Simulation summary

DFT (r2SCAN) run on orthorhombic Zr₄Ga₃Ge in Pmm2, #25 finished: mean interband ε″ (800–2500 nm) = 21
DFT (r2SCAN) run on tetragonal HfTi₂Si₂ in P4/mbm, #127 finished: Fermi-level DOS projected onto Hf 5d orbitals (per eV per Hf atom) = 0.86, Fermi-level DOS projected onto Ti 3d orbitals (per eV per Ti atom) = 1.08, Fermi-level DOS projected onto Si 3p orbitals (per eV per Si atom) = 0.13